First-principles data

PbHgSeTe [P3m1] / r²SCAN (remark: doubtful: it includes the strain energy of another functional's geometry) / formation energy: -0.3 eV/atom
Ni$_2$GeO$_4$F$_2$ [Pnma, no. 62] / r²SCAN / formation energy: -1.6 eV/atom